Cs2AgInAs2 (Pmma)
functional: r2SCAN+rVV10
density: 5.21 g/cm3
energy relative to competing phases: 78 meV per atom
E_coh per atom: 2.70 eV atom⁻¹
total DOS at the Fermi energy: 0.06 per eV per atom

LiN (Pmmm)
functional: r²SCAN
E_form: -0.37 eV atom⁻¹

NaFe2NbO6 (R3)
functional: r2SCAN+U
volume: 11.0 Å³ per atom

Ta3ReS6 (Pm)
functional: r²SCAN
bulk elastic modulus: 103 GPa

Co3Mn7O16 (Pm)
functional: r2SCAN+U
maximum atomic magnetic moment μ_max: 3.93 μB
magnetic polarization J: 0.79 T
ferromagnetic stabilization energy relative to the lowest competing magnetic order: -33 meV per magnetic atom

(Se3S5)(Br2)2 (Cm)
functional: r2SCAN+D4
volume: 32.1 Å³ per atom

YCuS2 (P2_12_12_1)
functional: r²SCAN
net magnetization: 0.00 μB/atom

LaNi2Zn2 (I4/mmm)
functional: LDA
theoretical band-gap energy: 0.00 eV

MnTiF5 (C2/c)
functional: r2SCAN+U
density: 3.47 g/cm3
energy relative to competing phases: 40 meV per atom

Ca2CrRuO6 (P2_1/m)
functional: r²SCAN
density: 4.97 g/cm3
energy relative to competing phases: 21 meV per atom
E_coh per atom: 5.51 eV atom⁻¹

PaPt2Sn2 (P21/m)
functional: r²SCAN
theoretical band-gap energy: 0.00 eV

Mn2Se2S (P-1)
functional: r²SCAN
maximum atomic magnetic moment μ_max: 4.03 μB
magnetic polarization J: 0.91 T
absolute spin polarisation at the Fermi level: 100 %
ferromagnetic stabilization energy relative to the lowest competing magnetic order: 15 meV per magnetic atom

potassium iron disulfide (R-3c)
functional: r²SCAN
density: 2.62 g/cm3
energy relative to competing phases: 94 meV per atom
E_coh per atom: 3.80 eV atom⁻¹
lab value: KFeS2 (C2/c): density 2.563 g/cm³

YCo4Cu (P-6m2), double counting: fixed, kelvin: 600
functional: PBEsol+DMFT at 600 K with a fixed double counting
magnetic-ion PDOS normalized to the total DOS at the poorer DMFT gap edge (0 when the gap is absent or determined by a wide band): 0.0 %

BaHfF6 (R-3)
functional: PBE0
theoretical smallest valence-to-conduction band separation at the same k-point: 10.27 eV
density: 5.78 g/cm3

Li8Sb2O8(O2) (Pc)
functional: HSE
theoretical band-gap energy: 3.79 eV

InTaF6 (P-31c)
functional: GGA-PBE
theoretical band-gap energy: 4.10 eV

NaAuTe (R-3c)
functional: HSE
theoretical smallest valence-to-conduction band separation at the same k-point: 2.13 eV

Rb2YBrF4 (P4/mmm)
functional: DD-r2SCANH with spin-orbit coupling
theoretical band-gap energy: 7.70 eV

CuSi4P3 (Amm2)
functional: HSE
theoretical smallest valence-to-conduction band separation at the same k-point: 0.20 eV

Mn2AlO2(PO4) (C2)
functional: r2SCAN+U
density: 3.68 g/cm3

K5NiGe2O8 (Cc)
functional: r2SCAN+U
theoretical smallest valence-to-conduction band separation at the same k-point: 2.00 eV

LaYP2 (R-3m)
functional: r²SCAN
volume: 25.4 Å³ per atom

Ta2S3 (Pm)
functional: r2SCAN+rVV10
remark: the magnetic order is undecided
net magnetization: 0.02 μB/atom